Calculated properties

[r2SCAN] BeB2S4 [I-4]: crystal density = 2.66 g/cc, energy relative to competing phases = 35 meV per atom, cohesive energy per atom = 4.67 eV atom⁻¹
[r2SCAN] LiZn3 [P-3m1]: crystal density = 5.72 g/cc, cohesive energy per atom = 1.64 eV atom⁻¹, DOS(EF) = 0.19 per eV per atom